We ran LDA on the (100) Ca₂InIr₂ surface (#127) (13.7 Å thick) and found that its work function is 2.46 eV.

When an aluminum-for-lead substitution (Al_Pb) (site 1 of 3) in O₁₂Pb₃SrTi₄ (#38) (1/6 substitution) is calculated with r²SCAN, the lattice parameter along the a axis is 7.703 Å, the length of lattice vector b is 7.667 Å, the unit-cell edge length c is 8.874 Å, the ⟨dNN⟩ (dopant site, 4-fold coordination) is 1.795 Å and the per-atom volume change ΔV/V0 is 1.726 %.